First-principles data

Calculations on GaNi3Mg2 (R-3m, No. 166) with r2SCAN yield an atomic volume of 13.5 Å³ per atom. With r2SCAN+rVV10, we obtain for U2YRb3Te6 (C2/m, No. 12) a net magnetic moment μ of 0.50 μB/atom. With r2SCAN, we obtain for Ga4Au2Ca (Pnma, No. 62) a n(Au 5d) per atom summed over filled states of 9.5, a normalized first moment of the occupied Au 5d projected density of states about EF of -5.50 eV, a n(Ga 4s) per atom summed over filled states of 1.3, a normalized first moment of the occupied Ga 4s projected density of states about EF of -6.33 eV, a n(Ga 4p) per atom summed over filled states of 2.3 and a normalized first moment of the occupied Ga 4p projected density of states about EF of -3.48 eV. Calculations on Gd4Ba3O9 (R3, No. 146) with r2SCAN yield an elastic stiffness C15 of -0.2 GPa.